DFT results

1. Ir(acac)3 adsorbed on Ir(111) precovered with 15.5 Zn per nm², 1.61 nm² cell, acac: acetylacetonate: rev-vdW-DF2 (remark: this method missed its lab check on clean surfaces) adsorption energy (negative if bound) -0.50 eV
2. amorphous In-Zn oxide (In:Zn = 1:1), O atom (bonded to 1 In and 3 Zn; 3.20 Å from the defect) at an O vacancy with one H 3.4 Å away (charge -1; as H on metal; the missing O was bonded to 3 In and 1 Zn; the metals nearest to the vacant site are Zn at 1.6 Å, In at 1.9 Å, In at 1.9 Å, In at 2.8 Å and In at 3.4 Å): LAK on r2SCAN geometries (remark: such values missed their lab check; a learned potential made the glass; it may ionize in a larger cell; metals trap two of the electrons, and in HSE06 such forms are almost never as stable as charge +1) quadrupole coupling C_Q of ¹⁷O 2.62 MHz
3. β-ZrF4(100) slab with one ZrF4 unit added, reaction Zr(CF3COO)2* + 2 F* → ZrF2(CF3COO)2(g) at the added Zr atom (originally bonded to 6 F), 1.54 nm^2 surface supercell: r2SCAN+rVV10 (remark: not checked against measurements) desorption energy of the etch product 3.48 eV
4. amorphous SiO2 with 4.1 F atoms/nm², C atom (in C8H24MoN4; bonded to 3 H and N; one of 8 alike) of reacted Mo(NMe2)4 (inserted into a surface Si-O bond), θ = 0.69 nm⁻²: PBEsol ΔSCF on r2SCAN+rVV10 geometries (remark: not checked against measurements; one small patch, and a learned potential made the glass; the surface is metastable, as it has a lower form; other products may be lower) core-level C 1s binding-energy shift (relative to C bonded to 3 H and N in gaseous Mo(NMe2)4) 0.03 eV
5. short-circuited Nb(001)/Hf0.5Zr0.5O2(001)/Nb(001) capacitor with the film in the ferroelectric Pca2_1 phase, 8 cation layers, ordered cation arrangement, mismatch taken up by straining the bcc Nb, abrupt interfaces, no domain walls, P = 0 taken at cubic fluorite: PBEsol with a finer k-mesh on r2SCAN+rVV10 geometries (remark: the same calculation in HSE06 missed its lab check) electron barrier (interface that the polarization points away from) 1.16 eV, electron barrier (interface that the polarization points toward) 0.89 eV, hole barrier (interface that the polarization points away from) 2.88 eV, hole barrier (interface that the polarization points toward) 3.15 eV
6. a single Fe adatom at a close-packed step of Ag(100): RPBE (remark: the adatom is metastable, as it's lower once it enters or rearranges the surface) energy at the step's foot relative to the terrace -0.285 eV
7. fluorinated anatase TiO2(101) slab with F densities of 5.2 nm⁻² (terminal) and 5.2 nm⁻² (bridging), O atom (bonded to H and C, and to Ti of the surface; donating an H bond to F) of intact adsorbed EtOH, θ = 0.86 nm⁻²: r2SCAN ΔSCF on r2SCAN+rVV10 geometries (remark: its lab check passed, but had no case like this) core-level O 1s binding energy (from the vacuum level of the adsorbate-free surface, calibrated to one measured line) 539.61 eV, core-level O 1s binding-energy shift (relative to the substrate's own line) 2.27 eV, initial-state part of the O 1s shift (relative to the substrate's own line) 0.47 eV, final-state (screening) part of the O 1s shift (relative to the substrate's own line) 1.80 eV
8. InF3(01-12), ligand transfer F* + SiCl4 → Cl* + SiFCl3, which hands Cl to a top In atom (originally bonded to 6 F; already with 1 Cl in place of as many F), 1.17 nm² cell: r2SCAN+rVV10 (remark: this method missed its lab check on barriers; a lower path may exist) activation barrier (from the adsorbed state) 0.65 eV, transition-state energy (relative to the separated reactants) 0.15 eV
9. hydroxylated h-La2O3(0001) with 10.0 OH nm⁻², F atom (in F5W; bonded to W, and to 2 La of the surface) of the adsorbed product of the step O-H* + WF6 → O-WF5* + HF, θ = 0.83 nm⁻²: PBEsol ΔSCF on r2SCAN+rVV10 geometries (remark: not checked against measurements; one of several forms of this termination; the surface is metastable, as it has a lower form; the product may have lower forms; a little less sure, as it converged slowly) core-level F 1s binding-energy shift (relative to F bonded to W in gaseous WF6) -5.43 eV
10. B on C's site with added H near the interface of SiO2 on 4H-SiC(11-20), 2.2 Å into the 4H-SiC from interface 1: TASK (remark: one site in one model; shallow levels aren't counted) stable charge with the Fermi level at the VBM of 4H-SiC 1 e, stable charge with the Fermi level at the CBM of 4H-SiC 0.00 e
11. InAlP2 (space group P-4m2), F on P's site, with the pure elements as reservoirs: rev-vdW-DF2 with HSE06 band edges (remark: not checked against measurements) formation energy with Fermi level in mid gap -2.25 eV, most stable charge with Fermi level in mid gap 0.00 e
12. reaction Ti(N(CH3)2)2Cl2* → Ti(CH3NCH2)(N(CH3)2)Cl2* + H* on Al-terminated γ-TiAl(110) precovered with 5.8 C2H5 per nm², cell cross-section 1.37 nm^2: harmonic transition-state theory on rev-vdW-DF2 (remark: this method missed its lab check on clean surfaces' barriers; the surface itself rearranges; may include a further rebuilding of the surface; may be too fast, as any rise to the separated fragments isn't counted) log10 of the forward rate constant in s⁻¹ (200 °C) -7.9, log10 of the forward rate constant in s⁻¹ (300 °C) -4.4, log10 of the forward rate constant in s⁻¹ (400 °C) -1.9, log10 of the reaction probability per collision from the gas (300 °C, if the layer doesn't block it) -17.5
13. the reaction RuCl4* + Al* → RuCl3* + AlCl* on Al-terminated RuAl(100) precovered with 14.9 Al per nm², 1.07 nm² cell: optB88-vdW//rev-vdW-DF2 (remark: the same calculation in rev-vdW-DF2 missed its lab check on clean surfaces' barriers; an adsorbed state may be short-lived; the layer is metastable; the barrier may be too low, as DFT didn't follow the whole path; only an estimate, as no saddle converged; further bonds break past the saddle) activation barrier from the separately adsorbed reactants 0.69 eV
14. alpha-gallium nitride, F_N–Al_Ga pair, in the q = 0 charge state: r²SCAN (remark: such values missed their lab check, which had only other elements) initial-state Ga 2p binding-energy shift from the perfect crystal (one atom 2.8 Å from the defect's centre) 0.71 eV, initial-state Ga 2p binding-energy shift from the perfect crystal (mean over 2 atoms 2.9 Å from the defect's centre) 0.07 eV, initial-state Ga 2p binding-energy shift from the perfect crystal (one atom 3.0 Å from the defect's centre) -0.16 eV, initial-state Ga 2p binding-energy shift from the perfect crystal (one atom 3.5 Å from the defect's centre) -0.06 eV, initial-state Ga 2p binding-energy shift from the perfect crystal (one atom 3.7 Å from the defect's centre) 0.07 eV, initial-state Ga 2p binding-energy shift from the perfect crystal (one atom 3.8 Å from the defect's centre) 0.13 eV
15. Sb_4 on F-terminated TiN(111), F filling every site of the next N layer, putative global minimum, unreacted with the surface: r2SCAN+rVV10 (remark: this method missed its lab check; rests on an intact structure that is metastable against reacting with the surface; an idealized termination) binding energy per atom against isolated adatoms (positive if bound) 2.23 eV, energy to detach one atom as an isolated adatom 3.77 eV
16. bixbyite indium(III) oxide, Tc_In, In site in a shell of 6 O, mean radius 2.18 Å, charge states +2 and +1 with net moments of 2 μB and 3 μB respectively, the +2 state being metastable: DD-r2SCAN (remark: such barriers missed their lab check, and real ones can be far lower) classical capture barrier from the configuration-coordinate curves (electron capture at charge +2) 0.51 eV, Marcus capture barrier (electron capture at charge +2) 0.57 eV